| Formula | Symmetry | Case | Method | Remark | Result | experiment |
|---|---|---|---|---|---|---|
| NbMoTcS6 | P63/m | (0001) facet | r2SCAN+rVV10 | - | surface energy 0.18 J/m2 | - |
| Ca3SiO5 | P4/nmm | - | DFT-HSE06 | - | computed least direct gap 5.39 eV | - |
| Na7Li | P4/nmm | - | DFT-r2SCAN | - | volume 35.6 Å³/atom | - |
| CaIn2O4 | Fd-3m | - | DFT-r2SCAN | - | density 5.55 g/cm³; cohesive energy 4.85 eV/atom | - |
| Y2Si2O7 | P2/c | - | r2SCAN+rVV10 | - | mean surface energy of the equilibrium shape 0.97 J/m²; share of the equilibrium shape on its main form of face 38 %; flatness of the equilibrium shape 1.27; elongation of the equilibrium shape 1.07; sphericity of the equilibrium shape 0.84; formation energy of a 5 nm particle -3.405 eV per atom | - |
| TaN2H2 | R-3m | - | vdW-DF-cx | - | volume 8.6 Å³/atom | - |
| SrCaCuO2I2 | I4mm | - | r2SCAN+U+rVV10 | - | bulk modulus 38 GPa | - |
| B4AsP3 | Pmn21 | (010) facet | DFT-r2SCAN | - | surface energy 1.44 J/m2 | - |
| rock-salt NbC | - | - | DFT-r2SCAN | - | shear modulus 215 GPa; Young's modulus 524 GPa | shear modulus = 182 GPa, Young's modulus = 580 GPa |
| GeSb | R3m | - | DFT-r2SCAN | - | volume 27.5 Å³/atom | - |
| TmAu3 | I4/mmm | - | DFT (LDA) | 4f moments left out | net magnetic moment 0.00 μB/atom | - |
| CeTaC2 | Pnma | - | DFT-r2SCAN | - | volume 14.3 Å³/atom | - |